Compound & Space group & Case & Method & Result \\
\hline
Mo2WAl & P4/mmm & - & SCAN & electronic density of states near the Fermi level (within about 0.2 eV) 0.800 states/eV per atom; ⟨v_F⟩ 3.637 10⁵ m/s \\
Zr3Te2 & I4/mmm & +3% biaxial strain in the (001) plane, other dimensions held & r²SCAN+D3(BJ) & electronic density of states near the Fermi level (within about 0.2 eV) 0.460 states/eV per atom; energy relative to the unstrained structure 29.31 meV atom⁻¹; mean in-plane stress σ_∥ (positive = tensile) 5.883 GPa \\
C15 YCo₂ & - & - & PBEsol+SOC & electronic density of states near the Fermi level (within about 0.2 eV) 1.325 states/eV per atom; largest atomic spin magnetic moment 0.978 μB; largest single-atom μ_orb (magnitude) 0.088 μB \\
FeCo₃Ni₃ & I4mm, tetragonal & - & SCAN+rVV10 & electronic density of states near the Fermi level (within about 0.2 eV) 0.697 states/eV per atom; spin polarization ratio near the Fermi energy -63.05 %; largest atomic spin magnetic moment 2.800 μB \\